- V3S4 (trivanadium tetrasulfide) [P63/m, #176], (0001)-oriented surface, slab thickness = 4.8 Å: vdW-DF (remark: doubtful) E_vac − EF 4.57 eV
- LaCo2Ge [R-3m, #166], neutral vacant lanthanum site (VLa), periodic cell with 32 atoms: r2SCAN meta-GGA electronic density of states near the Fermi level (within about 0.4 eV) 1.035 states/eV per atom
- Zr2InC MAX phase, zinc incorporated on the indium sublattice (ZnIn), substituted fraction x = 1/8: GGA-PBEsol electronic density of states near the Fermi level (within about 0.4 eV) 0.407 states/eV per atom
- HfTaN2 [P-6m2], (11-20) surface, 7.5 Å film: DFT-LDA (remark: doubtful: it includes the strain energy of another functional's geometry) surface energy γ 3.17 J/m²
- Ba2PdO3 [Immm, #71]: GGA-PBEsol (remark: doubtful) electronic density of states near the Fermi level (within about 0.2 eV) 0.173 states/eV per atom
- Pb2SeS [P4/mmm]: AM05 bulk modulus B 53 GPa
- ε-InSe [P-6m2]: PBE+D3 ΔEf -0.54 eV/atom [experiment: InSe (phase not stated): formation enthalpy = -120 kJ/mol]
- TiSi (titanium monosilicide), (100) surface slab, around 11 angstroms thick, outermost titanium swapped out for zirconium: GGA-PBE (remark: doubtful) electronic density of states near the Fermi level (within about 0.2 eV) 0.593 states/eV per atom
- ordered Mg0.25Cd0.25Zn0.5S [R3m, #160]: GGA-PBEsol bulk modulus B 67 GPa
- ordered Ga0.5Al0.5N [P4/mmm, #123], (110)-oriented surface, slab thickness = 4.1 Å: r2SCAN+SOC calculated band gap 1.52 eV
- ordered HfNCl0.5Br0.5 [R3m, #160]: PBE+D3(BJ) calculated minimum direct band gap 2.464 eV
- calcite-type gallium borate, neutral vacant gallium site (VGa), 40-atom supercell, elemental reference states: GGA-PBEsol formation enthalpy 10.24 eV